r2SCAN+rVV10 predicts that ZrO<sub>2</sub> (polar orthorhombic Pca2₁) doped with Mn on 6.25% of the cation sublattice and charge-balanced by vacancies on 3.12% of O sites (fully relaxed, one Zr<sub>30</sub>Mn<sub>2</sub>O<sub>62</sub> SQS, uniform shift-across (SA) switching path through Pbcm, O passing through the cation planes) (remark: not checked against measurements) has a transition-state energy for polarization switching, relative to the initial polar state of 121.4 meV per formula unit, a reaction energy of polarization switching, E<sub>final</sub> − E<sub>initial</sub>, without dopant rearrangement of 0.1 meV per formula unit and a half the switched polarization along c of 63.8 μC cm⁻².
r2SCAN+rVV10 gives polar orthorhombic (Pca21) ZrO<sub>2</sub> with Ce on 6.25% of the cation sites ((001) film, equibiaxial strain -3%, one SQS realization (Zr<sub>30</sub>Ce<sub>2</sub>O<sub>64</sub>), lowest unconstrained path found for polarization switching in 32 f.u.) (remark: not checked against measurements; the path passes a structure below both polar states) a transition-state energy for polarization switching, relative to the initial polar state of 27.7 meV per formula unit.
DFT (r2SCAN) predicts that wurtzite Al<sub>0.67</sub>Sc<sub>0.33</sub>N alloyed with La at 8.33% of the cation sites ((0001) thin film, in-plane biaxial strain 0%, one Al<sub>28</sub>Sc<sub>16</sub>La<sub>4</sub>N<sub>48</sub> quasirandom supercell, homogeneous ferroelectric switching along the path through the planar h-BN-like configuration) (remark: not checked against measurements) has a transition-state energy for polarization switching, relative to the initial polar state of 312.2 meV per formula unit, a reaction energy of polarization switching, E<sub>final</sub> − E<sub>initial</sub>, without dopant rearrangement of 10.6 meV per formula unit and a half the switched polarization along c of 104.8 μC cm⁻².
HSE06 on r2SCAN+rVV10 geometries predicts that polar orthorhombic (Pca21) HfO2 with Y on 6.25% of the cation sites, compensating vacancies on 1.56% of the O sites and uncompensated vacancies on 1.56% of the O sites (stress-free, one quasi-random Hf30Y2O62 cell, uniform polarization reversal through the tetragonal structure) (remark: not checked against measurements) has a transition-state energy for polarization switching, relative to the initial polar state of 66.9 meV per formula unit.
DFT (LDA) predicts that polar orthorhombic (Pca21) ZrO<sub>2</sub> with Ti on 6.25% of the cation sites (ε = 0% (biaxial), (001) film, Zr<sub>30</sub>Ti<sub>2</sub>O<sub>64</sub> SQS supercell, uniform P reversal, spacer and polar layers trading places) (remark: not checked against measurements) has a transition-state energy for polarization switching, relative to the initial polar state of 39.4 meV per formula unit, a reaction energy of polarization switching, E<sub>final</sub> − E<sub>initial</sub>, without dopant rearrangement of 0.0 meV per formula unit and a half the switched polarization along c of 56.7 μC cm⁻².
DFT (PBEsol) gives Hf<sub>0.5</sub>Zr<sub>0.5</sub>O<sub>2</sub> (polar orthorhombic Pca2₁) doped with Gd on 6.25% of the cation sublattice and charge-balanced by vacancies on 1.56% of O sites ((001) film, equibiaxial strain -3%, one SQS realization (Hf<sub>15</sub>Zr<sub>15</sub>Gd<sub>2</sub>O<sub>63</sub>), lowest unconstrained path found for polarization switching in 32 f.u.) (remark: not checked against measurements; the path passes a structure below both polar states) a transition-state energy for polarization switching, relative to the initial polar state of 23.4 meV per formula unit.
HSE06 on r2SCAN+rVV10 geometries gives ZrO<sub>2</sub> (polar orthorhombic Pca2₁) doped with Sc on 6.25% of the cation sublattice and charge-balanced by vacancies on 1.56% of O sites (Zr<sub>30</sub>Sc<sub>2</sub>O<sub>63</sub> SQS (one configuration), (001) film strained biaxially by -3%, collective polarization reversal, o-t-o path) (remark: not checked against measurements) a transition-state energy for polarization switching, relative to the initial polar state of 29.4 meV per formula unit.
HSE06 on r2SCAN+rVV10 geometries predicts that wurtzite Al0.75Sc0.25N with La on 8.33% of the cation sites ((0001) film at -2% biaxial strain, one quasi-random Al32Sc12La4N48 cell, lowest unconstrained path found for polarization reversal in 48 formula units) (remark: not checked against measurements) has a transition-state energy for polarization switching, relative to the initial polar state of 58.6 meV per formula unit.
DFT (LDA) gives Sc- and F-doped o-HfO<sub>2</sub> (Pca2₁), Sc on 12.5% of cation sites and F on 6.25% of anion sites (fully relaxed, one Hf<sub>28</sub>Sc<sub>4</sub>O<sub>60</sub>F<sub>4</sub> SQS, uniform shift-across (SA) switching path through Pbcm, O passing through the cation planes) (remark: not checked against measurements) a transition-state energy for polarization switching, relative to the initial polar state of 145.4 meV per formula unit, a reaction energy of polarization switching, E<sub>final</sub> − E<sub>initial</sub>, without dopant rearrangement of -0.1 meV per formula unit and a half the switched polarization along c of 63.8 μC cm⁻².
DFT (r2SCAN) predicts that ZrO<sub>2</sub> (polar orthorhombic Pca2₁) doped with Mg on 3.12% of the cation sublattice and charge-balanced by vacancies on 1.56% of O sites (ε = +3% (biaxial), (111) film, Zr<sub>31</sub>MgO<sub>63</sub> SQS supercell, uniform P reversal, spacer and polar layers trading places) (remark: not checked against measurements; the polar phase is strongly distorted) has a transition-state energy for polarization switching, relative to the initial polar state of 13.2 meV per formula unit, a reaction energy of polarization switching, E<sub>final</sub> − E<sub>initial</sub>, without dopant rearrangement of 9.4 meV per formula unit and a half the switched polarization along c of 34.8 μC cm⁻².
r2SCAN+rVV10 gives polar orthorhombic (Pca21) HfO2 with Sc on 6.25% of the cation sites and compensating vacancies on 1.56% of the O sites ((001) film at -3% biaxial strain, one quasi-random Hf30Sc2O63 cell, lowest unconstrained path found for polarization reversal in 32 formula units) (remark: not checked against measurements; the path passes a structure below both polar states) a transition-state energy for polarization switching, relative to the initial polar state of 26.3 meV per formula unit.
r2SCAN+rVV10 gives polar orthorhombic (Pca21) Hf0.5Zr0.5O2 with Ti on 6.25% of the cation sites ((111) film at 0% biaxial strain, one quasi-random Hf15Zr15Ti2O64 cell, lowest unconstrained path found for polarization reversal in 32 formula units) (remark: not checked against measurements) a transition-state energy for polarization switching, relative to the initial polar state of 47.1 meV per formula unit.
DFT (r2SCAN) gives polar orthorhombic (Pca21) Hf0.5Zr0.5O2 with Ga on 6.25% of the cation sites and compensating vacancies on 1.56% of the O sites ((111) film at 0% biaxial strain, one quasi-random Hf15Zr15Ga2O63 cell, lowest unconstrained path found for polarization reversal in 32 formula units) (remark: not checked against measurements) a transition-state energy for polarization switching, relative to the initial polar state of 27.7 meV per formula unit.
DFT (LDA) predicts that polar Pca2₁ orthorhombic HfO<sub>2</sub> ((101) thin film, +1% biaxial misfit strain, collective polarization reversal with the roles of the polar and spacer layers interchanged) (remark: not checked against measurements) has a transition-state energy for polarization switching, relative to the initial polar state of 111.9 meV per formula unit and a half the switched polarization along c of 54.6 μC cm⁻².
DFT (PBEsol) gives polar orthorhombic (Pca21) ZrO2 ((001) film at +1% biaxial strain, lowest unconstrained path found for polarization reversal in 32 formula units) (remark: not checked against measurements) a transition-state energy for polarization switching, relative to the initial polar state of 32.8 meV per formula unit.
r2SCAN+rVV10 predicts that polar orthorhombic (Pca21) HfO2 with Ce on 3.12% of the cation sites (stress-free, one quasi-random Hf31CeO64 cell, lowest unconstrained path found for polarization reversal in 32 formula units) (remark: not checked against measurements) has a transition-state energy for polarization switching, relative to the initial polar state of 61.5 meV per formula unit.
DFT (r2SCAN) gives wurtzite Al0.67Sc0.33N with Ga on 16.7% of the cation sites ((0001) film at 0% biaxial strain, one quasi-random Al24Sc16Ga8N48 cell, uniform polarization reversal through the layered hexagonal structure) (remark: not checked against measurements) a transition-state energy for polarization switching, relative to the initial polar state of 276.8 meV per formula unit and a reaction energy of polarization switching, E<sub>final</sub> − E<sub>initial</sub>, without dopant rearrangement of 1.9 meV per formula unit.
HSE06 on r2SCAN+rVV10 geometries predicts that polar orthorhombic (Pca21) HfO2 with Ti on 3.12% of the cation sites (stress-free, one quasi-random Hf31TiO64 cell, lowest unconstrained path found for polarization reversal in 32 formula units) (remark: not checked against measurements) has a transition-state energy for polarization switching, relative to the initial polar state of 70.6 meV per formula unit.
r2SCAN+rVV10 predicts that Mg/Ta co-substituted wurtzite AlN with cation-site fractions of 16.7% Mg and 8.33% Ta ((0001) film, equibiaxial strain 0%, one SQS realization (Al<sub>36</sub>Mg<sub>8</sub>Ta<sub>4</sub>N<sub>48</sub>), lowest unconstrained path found for polarization switching in 48 f.u.) (remark: not checked against measurements) has a transition-state energy for polarization switching, relative to the initial polar state of 81.9 meV per formula unit.
HSE06 on r2SCAN+rVV10 geometries gives germanium-doped wurtzite Al<sub>0.67</sub>Sc<sub>0.33</sub>N (12.5% of the cation sites) with 4.17% compensating cation vacancies (zero stress, single Al<sub>24</sub>Sc<sub>16</sub>Ge<sub>6</sub>N<sub>48</sub> SQS, lowest-energy unconstrained switching path found, 48 f.u. reversed) (remark: not checked against measurements) a transition-state energy for polarization switching, relative to the initial polar state of 47.4 meV per formula unit.
DFT (PBEsol) gives wurtzite AlN with Lu on 16.7% of the cation sites ((0001) film at +3% biaxial strain, one quasi-random Al40Lu8N48 cell, uniform polarization reversal through the layered hexagonal structure) (remark: not checked against measurements) a transition-state energy for polarization switching, relative to the initial polar state of 156.6 meV per formula unit, a reaction energy of polarization switching, E<sub>final</sub> − E<sub>initial</sub>, without dopant rearrangement of 1.2 meV per formula unit and a half the switched polarization along c of 103.4 μC cm⁻².
DFT (PBEsol) predicts that wurtzite ZnO alloyed with Ca at 25% of the cation sites (no applied stress, one quasirandom Zn<sub>36</sub>Ca<sub>12</sub>O<sub>48</sub> supercell, single-domain homogeneous reversal by way of the h-BN-type structure) (remark: not checked against measurements) has a transition-state energy for polarization switching, relative to the initial polar state of 79.3 meV per formula unit, a reaction energy of polarization switching, E<sub>final</sub> − E<sub>initial</sub>, without dopant rearrangement of 4.9 meV per formula unit and a half the switched polarization along c of 72.1 μC cm⁻².
r2SCAN+rVV10 predicts that wurtzite GaN with Gd on 16.7% of the cation sites (stress-free, one quasi-random Ga40Gd8N48 cell, uniform polarization reversal through the layered hexagonal structure) (remark: not checked against measurements) has a transition-state energy for polarization switching, relative to the initial polar state of 375.9 meV per formula unit and a reaction energy of polarization switching, E<sub>final</sub> − E<sub>initial</sub>, without dopant rearrangement of 4.5 meV per formula unit.
DFT (r2SCAN) gives Gd,Nb-codoped polar orthorhombic Hf<sub>0.5</sub>Zr<sub>0.5</sub>O<sub>2</sub> (Pca2₁) with 12.5% Gd and 12.5% Nb on the cation sites (fully relaxed, one Hf<sub>12</sub>Zr<sub>12</sub>Gd<sub>4</sub>Nb<sub>4</sub>O<sub>64</sub> SQS, uniform shift-across (SA) switching path through Pbcm, O passing through the cation planes) (remark: not checked against measurements) a transition-state energy for polarization switching, relative to the initial polar state of 130.6 meV per formula unit, a reaction energy of polarization switching, E<sub>final</sub> − E<sub>initial</sub>, without dopant rearrangement of 1.0 meV per formula unit and a half the switched polarization along c of 69.1 μC cm⁻².
r2SCAN+rVV10 gives Hf<sub>0.5</sub>Zr<sub>0.5</sub>O<sub>2</sub> (polar orthorhombic Pca2₁) doped with Sc on 6.25% of the cation sublattice and charge-balanced by vacancies on 1.56% of O sites (ε = +3% (biaxial), (111) film, Hf<sub>15</sub>Zr<sub>15</sub>Sc<sub>2</sub>O<sub>63</sub> SQS supercell, uniform P reversal, spacer and polar layers trading places) (remark: not checked against measurements; the band's highest image may be no saddle) a transition-state energy for polarization switching, relative to the initial polar state of 62.5 meV per formula unit.
DFT (r2SCAN) predicts that GaN (wurtzite, compensated vacancies, cation sites 2.08% vacant, N sites 2.08% vacant) (lowest unconstrained ferroelectric switching pathway identified for 48 f.u., Ga<sub>47</sub>N<sub>47</sub> supercell, zero external stress) (remark: not checked against measurements) has a transition-state energy for polarization switching, relative to the initial polar state of 98.1 meV per formula unit.
DFT (LDA) predicts that Hf<sub>0.5</sub>Zr<sub>0.5</sub>O<sub>2</sub> (polar orthorhombic Pca2₁) doped with La on 6.25% of the cation sublattice and charge-balanced by vacancies on 1.56% of O sites (uniform cation-plane-crossing switching path through Pbcm (oxygen crosses), (111) film, ε<sub>biax</sub> = +1%, one quasirandom Hf<sub>15</sub>Zr<sub>15</sub>La<sub>2</sub>O<sub>63</sub> cell) (remark: not checked against measurements) has a transition-state energy for polarization switching, relative to the initial polar state of 141.4 meV per formula unit, a reaction energy of polarization switching, E<sub>final</sub> − E<sub>initial</sub>, without dopant rearrangement of 1.4 meV per formula unit and a half the switched polarization along c of 66.8 μC cm⁻².
DFT (r2SCAN) predicts that wurtzite GaN alloyed with Lu at 8.33% of the cation sites ((0001) thin film, in-plane biaxial strain -3%, one Ga<sub>44</sub>Lu<sub>4</sub>N<sub>48</sub> quasirandom supercell, homogeneous ferroelectric switching along the path through the planar h-BN-like configuration) (remark: not checked against measurements) has a transition-state energy for polarization switching, relative to the initial polar state of 611.9 meV per formula unit, a reaction energy of polarization switching, E<sub>final</sub> − E<sub>initial</sub>, without dopant rearrangement of 0.0 meV per formula unit and a half the switched polarization along c of 141.1 μC cm⁻².
DFT (LDA) predicts that polar orthorhombic (Pca21) HfO<sub>2</sub> with Sn on 6.25% of the cation sites (zero stress, single Hf<sub>30</sub>Sn<sub>2</sub>O<sub>64</sub> SQS, lowest-energy unconstrained switching path found, 32 f.u. reversed) (remark: not checked against measurements) has a transition-state energy for polarization switching, relative to the initial polar state of 59.1 meV per formula unit.
DFT (PBEsol) predicts that polar orthorhombic (Pca21) HfO2 with uncompensated vacancies on 1.56% of the O sites ((111) film at 0% biaxial strain, Hf32O63 cell, uniform polarization reversal through the tetragonal structure) (remark: not checked against measurements) has a transition-state energy for polarization switching, relative to the initial polar state of 78.7 meV per formula unit, a reaction energy of polarization switching, E<sub>final</sub> − E<sub>initial</sub>, without dopant rearrangement of 0.0 meV per formula unit and a half the switched polarization along c of 55.1 μC cm⁻².
DFT (PBEsol) predicts that titanium-doped wurtzite ZnO (2.08% of the cation sites) with 2.08% compensating cation vacancies (zero stress, single Zn<sub>46</sub>TiO<sub>48</sub> SQS, lowest-energy unconstrained switching path found, 48 f.u. reversed) (remark: not checked against measurements) has a transition-state energy for polarization switching, relative to the initial polar state of 50.7 meV per formula unit.
DFT (r2SCAN) predicts that wurtzite AlN with Lu on 33.3% of the cation sites ((0001) film at -1% biaxial strain, one quasi-random Al32Lu16N48 cell, uniform polarization reversal through the layered hexagonal structure) (remark: not checked against measurements) has a transition-state energy for polarization switching, relative to the initial polar state of 389.3 meV per formula unit, a reaction energy of polarization switching, E<sub>final</sub> − E<sub>initial</sub>, without dopant rearrangement of 2.3 meV per formula unit and a half the switched polarization along c of 115.1 μC cm⁻².